With optB88-vdW on rev-vdW-DF2 geometries, we obtain for an ordered monolayer of the thiol C11H24S (R-SH → RS* + H*, R = undecyl, H* on a surface anion) on uncoated rutile-phase TiO2(110) (2.61 molecules per nm², 1 per cell) (remark: this kind of calculation missed its lab check; sensitive to the slab's thickness; such changes were mostly too negative) a coating-induced vacuum level shift without band bending of -0.68 eV.
Calculations on an ordered monolayer of the alkyne C10H18 (R-C≡CH → RCC* + ½ H2, R = octyl) on clean Ta(110) single-crystal surface (5.21 molecules per nm², 2 per cell) with rev-vdW-DF2 (remark: this kind of calculation missed its lab check; such changes were mostly too negative) yield a ΔWF upon coating of -0.90 eV.